Calculated properties

r²SCAN+rVV10 run on Na2BaSiS4 (I-42m) finished: me* = 0.49 mₑ
r²SCAN+rVV10 run on CaAuScTe3 (P21/m, No. 11) finished: computed energy gap = 0.16 eV
r2SCAN run on SrSF (Cmce, No. 64) finished: electron density-of-states effective mass = 9.3 mₑ, effective density of states for electrons at T = 300 K = 7.1e+20 cm⁻³, ΔE to next CB = 0.00 eV, valence-band hole effective mass = 0.80 mₑ, density of states effective mass of holes = 1.9 mₑ, effective valence band density of states (300 K) = 6.6e+19 cm⁻³
HSE06 run on CsZrF5 (P4/mmm, No. 123) finished: computed energy gap = 8.23 eV
r²SCAN+rVV10 shifted to the HSE06 gap run on LiPaSnS4 (Imma) finished: computed absorption onset energy minus bandgap = 0.39 eV, lowest photon energy with direct absorption coefficient α_dir ≥ 10 μm⁻¹ = 2.35 eV, coefficient of direct absorption for 589 nm light = 4.7 per μm, ideal solar conversion efficiency of a 0.5 micron thick PV cell without phonon-assisted absorption = 21.8 %
r2SCAN run on TaPd4Zn5 (P4/mmm) finished: mean Bader charge on tantalum atoms = 0.55 e, mean Bader charge on palladium atoms = -0.48 e, mean Bader charge on zinc atoms = 0.27 e
r2SCAN run on full-Heusler Co2FeGe (remark: metallic, and in good metals electrons carry most of the heat) finished: K/μ = 2.07, longitudinal speed of sound = 6.29 km s⁻¹, vt = 3.41 km s⁻¹, average speed of sound = 3.80 km s⁻¹, θD = 500 K, theoretical minimum κL = 1.4 W m⁻¹ K⁻¹
r²SCAN+rVV10 run on C7H14ClN10O6Sm (P-1, No. 2) finished: mh* along [10−1] = 10 mₑ